First-principles data

At the HSE06 + one-dimensional multiphonon theory level, Rh_Ga in wurtzite gallium nitride (net spin 2 μB at charge 0 and 3 μB at charge -1) (remark: such values missed their lab check badly, and real capture can be far faster) shows a direct MPE electron capture cross section at 300 K (initial charge 0) of 5e-17 cm², a direct MPE electron capture cross section at 150 K (initial charge 0) of 4.6e-17 cm², a direct MPE electron capture cross section at 450 K (initial charge 0) of 6.2e-17 cm², an electron trapping coefficient at 300 K via direct multiphonon emission, trap charge state 0 prior to capture of 1.3e-09 cm³/s and an E_σ for electron capture near 300 K, initial charge state q = 0 of 0.01 eV.
According to HSE06 + one-dimensional multiphonon theory, As on Si's site next to C on Si's site in diamond cubic Si (Fd-3m) (net spin 0 μB at charge +1 and 1 μB at charge 0) (remark: the pair isn't bound at some charges; from an extrapolated curve; near or past the s-wave limit, so it only shows fast capture; such values missed their lab check badly, and real capture can be far faster) has a direct MPE electron capture cross section at 300 K (initial charge +1) of 3e-13 cm², a direct MPE electron capture cross section at 150 K (initial charge +1) of 7e-13 cm², a direct MPE electron capture cross section at 450 K (initial charge +1) of 1.7e-13 cm², an electron trapping coefficient at 300 K via direct multiphonon emission, trap charge state +1 prior to capture of 6.2e-06 cm³/s and an E_σ for electron capture near 300 K, initial charge state q = +1 of -0.03 eV.
According to HSE06 + one-dimensional multiphonon theory, Ir_i in quartz (silica) (P3_221, trigonal) (net spin 1 μB at charge 0 and 0 μB at charge -1) (remark: depends on where the coupling is taken; such values missed their lab check badly, and real capture can be far faster) has a direct MPE electron capture cross section at 300 K (initial charge 0) of 4.5e-18 cm², a direct MPE electron capture cross section at 150 K (initial charge 0) of 3e-18 cm², a direct MPE electron capture cross section at 450 K (initial charge 0) of 7.9e-18 cm², an electron trapping coefficient at 300 K via direct multiphonon emission, trap charge state 0 prior to capture of 7.5e-11 cm³/s and an E_σ for electron capture near 300 K, initial charge state q = 0 of 0.03 eV.
At the HSE06 + one-dimensional multiphonon theory level, B_Si in 4H-silicon carbide (P6_3mc, hexagonal) (on the hexagonal site of Si, net spin 1 μB at charge 0 and 0 μB at charge -1) (remark: the carrier changes its orbital on the way; such values missed their lab check badly, and real capture can be far faster) shows a direct MPE electron capture cross section at 300 K (initial charge 0) of 3.9e-23 cm², a direct MPE electron capture cross section at 150 K (initial charge 0) of 1.2e-23 cm², a direct MPE electron capture cross section at 450 K (initial charge 0) of 1.8e-22 cm², an electron trapping coefficient at 300 K via direct multiphonon emission, trap charge state 0 prior to capture of 7.7e-16 cm³/s and an E_σ for electron capture near 300 K, initial charge state q = 0 of 0.08 eV.
At the r2SCAN + one-dimensional multiphonon theory with HSE06 coupling level, Ru on Zr's site in monoclinic ZrO2 (P21/c) (net spin 3 μB at charge +1 and 2 μB at charge 0) (remark: from an extrapolated curve; other routes probably dominate; such values missed their lab check badly, and real capture can be far faster) shows a direct MPE electron capture cross section at 300 K (initial charge +1) of 3.1e-24 cm².
At the HSE06 + one-dimensional multiphonon theory level, Ta_Hf in o-hafnium oxide (Pca2_1, orthorhombic) (net spin 0 μB at charge +1 and 1 μB at charge 0) (remark: from an extrapolated curve; other routes probably dominate; near or past the s-wave limit, so it only shows fast capture; such values missed their lab check badly, and real capture can be far faster) shows a direct MPE electron capture cross section at 300 K (initial charge +1) of 8.4e-15 cm², a direct MPE electron capture cross section at 150 K (initial charge +1) of 1.3e-14 cm², a direct MPE electron capture cross section at 450 K (initial charge +1) of 7.6e-15 cm², an electron trapping coefficient at 300 K via direct multiphonon emission, trap charge state +1 prior to capture of 7.1e-08 cm³/s and an E_σ for electron capture near 300 K, initial charge state q = +1 of -0.01 eV.
According to r2SCAN + one-dimensional multiphonon theory with HSE06 coupling, V_In in CuAu-I ordered In0.5Ga0.5As (P-4m2, tetragonal) (net spin 2 μB at charge -1 and 1 μB at charge -2) (remark: one charge would lose its carrier to a band; the carrier changes its orbital on the way; from an extrapolated curve; other routes probably dominate; such values missed their lab check badly, and real capture can be far faster) has a direct multiphonon hole capture cross-section at 300 K, charge state -2 of 2.1e-15 cm².
At the HISS + one-dimensional multiphonon theory with HSE06 coupling level, P_Al in corundum (alumina) (net spin 0 μB at charge 0 and 1 μB at charge -1) (remark: from an extrapolated curve; such values missed their lab check badly, and real capture can be far faster) shows a direct MPE electron capture cross section at 300 K (initial charge 0) of 1.9e-17 cm².
According to r2SCAN + one-dimensional multiphonon theory with HSE06 coupling, the P_Si–H_i complex in beta-silicon nitride (net spin 1 μB at charge -1 and 0 μB at charge -2) (remark: it has rearranged away from the named sites; one charge is never the lowest (negative U); from an extrapolated curve; other routes probably dominate; such values missed their lab check badly, and real capture can be far faster) has a direct multiphonon hole capture cross-section at 300 K, charge state -2 of 3.3e-21 cm².
According to HSE06 + one-dimensional multiphonon theory, Ag_Zn in wurtzite zinc oxide (net spin 1 μB at charge 0 and 0 μB at charge -1) (remark: from an extrapolated curve; near or past the s-wave limit, so it only shows fast capture; depends on where the coupling is taken; such values missed their lab check badly, and real capture can be far faster) has a direct multiphonon hole capture cross-section at 300 K, charge state -1 of 5.7e-14 cm², a direct multiphonon hole capture cross-section at 150 K, charge state -1 of 6.6e-14 cm², a direct multiphonon hole capture cross-section at 450 K, charge state -1 of 6e-14 cm², a direct multiphonon hole capture coefficient at 300 K for the defect in charge state -1 of 5.1e-07 cm³/s and an activation energy of the hole capture cross section near 300 K for charge state -1 of 0.00 eV.
At the HISS + one-dimensional multiphonon theory with HSE06 coupling level, Cd_Al in wurtzite aluminum nitride (net spin 2 μB at charge +1 and 1 μB at charge 0) (remark: from an extrapolated curve; other routes probably dominate; such values missed their lab check badly, and real capture can be far faster) shows a direct multiphonon hole capture cross-section at 300 K, charge state 0 of 1.8e-17 cm².
According to HISS + one-dimensional multiphonon theory with HSE06 coupling, the V_In–V_O complex in IGZO (P2/m, monoclinic) (with its cations ordered, on the In site with 6 O neighbours at a mean 2.19 Å and the O site with 3 In + 1 Zn neighbours at a mean 2.12 Å, net spin 1 μB at charge +2 and 2 μB at charge +1, in a metastable form at charge +2) (remark: may be a broken-symmetry spin state; one charge is never the lowest (negative U); from an extrapolated curve; such values missed their lab check badly, and real capture can be far faster) has a direct multiphonon hole capture cross-section at 300 K, charge state +1 of 4.3e-20 cm².
According to HSE06 + one-dimensional multiphonon theory, Pt_Si in zinc blende Si0.5Ge0.5 (F-43m, cubic) (an ordered alloy, net spin 2 μB at charge 0 and 1 μB at charge -1) (remark: the same atoms are lower as another defect; the spin is unsure; from an extrapolated curve; other routes probably dominate; such values missed their lab check badly, and real capture can be far faster) has a direct multiphonon hole capture cross-section at 300 K, charge state -1 of 2.7e-18 cm², a direct multiphonon hole capture cross-section at 150 K, charge state -1 of 1.8e-21 cm², a direct multiphonon hole capture cross-section at 450 K, charge state -1 of 6.4e-17 cm², a direct multiphonon hole capture coefficient at 300 K for the defect in charge state -1 of 4.7e-11 cm³/s and an activation energy of the hole capture cross section near 300 K for charge state -1 of 0.23 eV.
At the r2SCAN + one-dimensional multiphonon theory with HSE06 coupling level, C on O's site in beta-Ga2O3 (C2/m) (on the O site with 4 Ga neighbours at a mean 2.01 Å, net spin 1 μB at charge -1 and 0 μB at charge -2, in a metastable form at charge -1) (remark: the host also self-traps holes; from an extrapolated curve; other routes probably dominate; such values missed their lab check badly, and real capture can be far faster) shows a direct multiphonon hole capture cross-section at 300 K, charge state -2 of 1e-19 cm².